Simulation summary

## 2nd intermediate of Ga-As scission in GaAs wet etching (etchant HF, water solvent, cluster model Ga(OH)2(H2O)-AsH2), 6 further explicit waters, etchant at 1 mol/L, a path on which the metal first binds the new group; at this point: with the bond whole and a new group other than water on the metal
ωB97M-V/SMD//B3LYP-D4 results
Wiberg bond order between the central Ga and the leaving As: 0.42
IAO charge on the central Ga atom: 1.25 e
IAO atomic charge on the departing As atom: 0.29 e
Wiberg bond order of the new Ga–F bond: 0.50